Calculated properties

## tetragonal AgZnGaS₃ (space group I-42d, #122)
r²SCAN+rVV10 results
bulk elastic modulus: 76 GPa

## monoclinic NiPt₃Si₄(012) (space group P2₁/m, #11)
r2SCAN results
remark: on (012), next to Si
r²SCAN co-adsorption energy of adjacent H₂S fragments: -2.14 eV

## cubic Gd₇LuV₈F₄₈ (space group Fm-3m, #225)
r²SCAN+U results
E_f: -3.74 eV atom⁻¹

## monoclinic Ti₂TaC₂ (space group C2/c, #15)
LDA results
shear modulus G: 139 GPa
Young's modulus E: 342 GPa

## Ti3N2 (space group R-3c), (11-20) surface
r2SCAN results
E_surf: 2.70 J/m2

## cubic Co₂₁Ga₂B₆(100) (space group Fm-3m, #225)
r2SCAN results
E_surf: 2.38 J/m2

## Y3SiN2 (space group P63/mmc)
PBEsol results
net magnetic moment μ: 0.00 μB/atom

## monoclinic Na₂MnCr₂O₆(001) (space group C2/m, #12)
r²SCAN+U results
remark: may be polar
E_surf: 1.77 J/m2

## tetragonal AgIn₃As₂S₂(001) (space group P-4m2, #115), sites: 1
the study of adsorption in the RPA (on RPBE's orbitals and r²SCAN+rVV10's structures) results
RPA adsorption energy of CO: 0.09 eV

## sulvanite-type copper vanadium selenide, neutral vacancy on the copper sublattice (v_{Cu})
r²SCAN with the RPA's correction results
V_Cu formation energy (RPA-corrected): 1.36 eV

## monoclinic K₃Al₂As₃ (space group P2₁/m, #11)
r²SCAN+rVV10 results
elongation of the equilibrium crystal habit: 1.88
flatness of the equilibrium crystal shape: 1.09
area fraction of the dominant facet family in the Wulff shape: 27 %
area-weighted mean surface energy from the Wulff construction: 0.41 J/m2
E_form (5 nm NP): -0.628 eV atom⁻¹
particle sphericity from the Wulff construction: 0.877

## B2 TiZn (space group Pm-3m)
r2SCAN results
net magnetic moment μ: 0.00 μB/atom

## tetragonal SrTe₂S (space group P-42₁m, #113)
r²SCAN+rVV10 results
net magnetic moment μ: 0.00 μB/atom

## orthorhombic MnFe₂B₄ (space group Immm, #71)
r2SCAN results
net magnetic moment μ: 0.00 μB/atom

## τ-boride Ni₂₁B₆Sb₂
r2SCAN results
net magnetic moment μ: 0.05 μB/atom

## orthorhombic In₃PS₃ (space group Pmn2₁, #31)
DD-RSH-CAM with spin-orbit coupling results
theoretical energy band gap: 2.14 eV

## orthorhombic Ba₂Fe₆O₁₁ (space group Pnnm, #58), magnesium interstitial (Mgᵢ)
r2SCAN results
remark: with one Fe atom pushed out of its site
volume change on inserting one Mg atom: 9.9 Å³

## LaMo5O8 (space group P21/c), (011) surface
r2SCAN results
remark: on (011), nearest to La and O
dissociation barrier of adsorbed H₂ (r2SCAN): 0.12 eV
r2SCAN transition-state energy for H₂ dissociation: -0.05 eV

## tetragonal PdGa₅ (space group I4/mcm, #140)
PBEsol results
mass density: 7.46 g/cm³
decomposition energy (negative if stable): -16 meV per atom
total density of states (TDOS) at E_F: 0.24 per eV per atom

## monoclinic KBiP₂S₆ (space group P2₁, #4)
r2SCAN results
mass density: 3.33 g/cm³
decomposition energy (negative if stable): -17 meV per atom
cohesive energy: 3.39 eV atom⁻¹

## tetragonal LaB₅C (space group P4mm, #99)
r2SCAN results
net magnetic moment μ: 0.00 μB/atom

## ThCr2Si2-type SmCo₂Si₂(001), non-spin-polarized
PBEsol results
E_surf: 1.81 J/m2

## rhombohedral PdAl₃₁O₄₈ (space group R3, #146)
r2SCAN results
shear modulus G: 127 GPa
Young's modulus E: 327 GPa

## orthorhombic Hf₃SbN (space group Cmcm, #63)
r2SCAN results
bulk elastic modulus: 163 GPa

## ScZr2Sb (space group I-4)
r²SCAN+rVV10 results
remark: the magnetic order is undecided
net magnetic moment μ: 0.14 μB/atom

## zinc aluminate spinel (space group Fd-3m, #227)
r2SCAN results
E_f: -2.90 eV atom⁻¹
observed: formation enthalpy = -2071 kJ/mol (298 K)

## cubic cadmium pyrotantalate (Cd₂Ta₂O₇) (space group Fd-3m, #227)
r²SCAN+rVV10 results
shear modulus G: 95 GPa
Young's modulus E: 241 GPa

## monoclinic CrTe₅ (space group P2/m, #10)
r²SCAN+rVV10 results
E_exf per unit area: 23.4 meV Å⁻²
exfoliation energy excluding the vdW contribution: 7.95 meV Å⁻²

## Ag2ZnSiSe4 (space group I-4)
HSE06 results
theoretical E_g (direct): 1.98 eV
theoretical SOC-corrected band gap: 1.92 eV

## orthorhombic Tl₂SrO₄ (space group Pnma, #62)
HSE06 results
theoretical energy band gap: 1.19 eV

## gadolinium zirconate pyrochlore
r²SCAN+rVV10 results
remark: with most of the surface rearranged
elongation of the equilibrium crystal habit: 1
flatness of the equilibrium crystal shape: 1
area-weighted mean surface energy from the Wulff construction: 1.419 J/m2
E_form (5 nm NP): -3.662 eV atom⁻¹
particle sphericity from the Wulff construction: 0.93

## orthorhombic TiGeSi(010) (space group Cmcm, #63)
r2SCAN results
remark: on (010), O next to Ge, H to Ge and Ti
dissociation barrier of adsorbed H₂O (r2SCAN): 1.16 eV
energy barrier for dissociating gaseous H₂O on the surface (r²SCAN): 0.88 eV
r2SCAN transition-state energy for H₂O dissociation: 0.884 eV